Computed values

free-standing (11-20) film of hexagonal La2O3, space group P-3m1, 8 cation layers thick, top and bottom surfaces each with 4 H2O added per 41 Å², Miller indices of the 3.9 × 3.9 × 6.1 Å cell / r2SCAN+rVV10 (remark: not checked against measurements) / energy relative to the bulk hexagonal (P-3m1) phase and free H2O at 0 K: -256.2 meV per cation